Computed values

Compound & Symmetry & Method & Result \\
\hline
Sr2Ni4BiSb3 & P-4m2 & DFT (r2SCAN) & intraband plasma frequency 3.45 eV; Fermi velocity vF (rms) 4.29 ×10⁵ m/s; λ × ρ0 19.2 ×10⁻¹⁶ Ω m²; smallest principal plasma frequency 2.22 eV; largest principal plasma frequency 3.93 eV; ρλ product along the best axis 15.2 ×10⁻¹⁶ Ω m² \\
monoclinic Ba2Zn2Si & No. 12 & DFT (r2SCAN) & average Bader volume of Ba 31.2 Å3; average Bader volume of Zn 29.4 Å3; average Bader volume of Si 31.2 Å3 \\
Ba4TiP4 & P42/nmc & hybrid DFT (HSE06) & theoretical bandgap energy 1.31 eV \\
Ca2Mn2O5 & Cm & hybrid DFT (HSE06) & theoretical spin-resolved band gap (one channel) 4.37 eV \\
SrAg6Si2 & P4/mmm & DFT (r2SCAN) & electric field gradient Vzz at Sr 0.59 ×10²¹ V/m²; electric field gradient asymmetry η at the strontium nucleus 0.00; modulus of the strontium nuclear quadrupole coupling e²Qq/h 4.37 MHz; highest Sr NQR frequency 0.728 MHz; electric field gradient Vzz at Si 1.76 ×10²¹ V/m²; electric field gradient asymmetry η at the silicon nucleus 0.00 \\
tetragonal Fr2VCl5 & No. 123 & r²SCAN+U+rVV10 & m* of holes parallel to the (001) plane 13 mₑ; hole effective mass along the c axis 9.4 mₑ \\
monoclinic Pt6Ag5 & No. 12 & DFT (r2SCAN) & atomic volume 16.0 A^3/atom \\
orthorhombic Sr2BiAlTe5 & No. 36 & r²SCAN+rVV10 & elastic stiffness constant C11 74.1 GPa; elastic stiffness constant C12 19.8 GPa; elastic stiffness constant C13 28.2 GPa; elastic stiffness constant C22 50.1 GPa; elastic stiffness constant C23 27.3 GPa; elastic stiffness constant C33 50.5 GPa \\
hexagonal CePdAs & No. 194 & DFT (r2SCAN) & average Bader volume of Ce 20.6 Å3; average Bader volume of Pd 21.2 Å3; average Bader volume of As 23.6 Å3 \\
orthorhombic NbNiPd & No. 59 & DFT (r2SCAN) & electric field gradient Vzz at Nb -4.00 ×10²¹ V/m²; electric field gradient asymmetry η at the niobium nucleus 0.73; modulus of the niobium nuclear quadrupole coupling e²Qq/h 31.0 MHz; highest Nb NQR frequency 4.93 MHz; electric field gradient Vzz at Ni 2.30 ×10²¹ V/m²; electric field gradient asymmetry η at the nickel nucleus 0.63 \\
monoclinic Ca3Zn4Al7 & No. 12 & DFT (r2SCAN) & rigidity modulus 46.1 GPa; Young's modulus of elasticity 112 GPa; Poisson ratio (ν) 0.22; ρ_calc 3.55 g/cc; bulk modulus (K) 65.4 GPa; universal anisotropic index 0.15 \\
orthorhombic CaRuZn3 & No. 63 & DFT (r2SCAN) & closest Zn–Zn contact distance 2.49 Å; closest Ru–Ru contact distance 2.55 Å; dNN(Ca–Zn) 3.04 Å \\
monoclinic Ru5Ir & No. 8 & DFT (r2SCAN) & interband imaginary permittivity ε″ at 3 eV 33; interband imaginary permittivity ε″ at 5 eV 9.2 \\
rhombohedral SrPtCu2 & No. 160 & DFT (r2SCAN) & platinum 5d occupation number per atom 9.4; band center ε_5d − EF of occupied Pt states -3.18 eV; copper 3d occupation number per atom 9.8; band center ε_3d − EF of occupied Cu states -2.81 eV \\
monoclinic AsOBr & No. 5 & r²SCAN+rVV10 & mh* along [10−1] 0.56 mₑ; hole mass along the b-axis 1.3 mₑ; effective mass of holes at 26° to the ab-plane normal 8.7 mₑ \\
Rb2PdSb2 & Cmcm & r²SCAN+rVV10 & dNN(Pd–Sb) 2.67 Å; dNN(Rb–Pd) 3.36 Å; dNN(Rb–Sb) 3.65 Å \\